{"compound": "NbTiN₂", "space_group": "P4/mmm, #123", "method": "r2SCAN meta-GGA", "K_0 [GPa]": 309}
{"compound": "ordered GeS₀.₅Te₀.₅", "space_group": "Cm, #8", "system": "-1.2% uniaxial strain parallel to [100]", "method": "rev-vdW-DF2", "atomic volume [Å3/atom]": 25}